monoclinic Sn4H8N2S2 (C2/c)
functional: r2SCAN+rVV10+SOC
calculated band gap: 1.77 eV

tetragonal NbSbO5 (P4/nmm)
functional: hybrid DFT (HSE06)
calculated band gap: 4.00 eV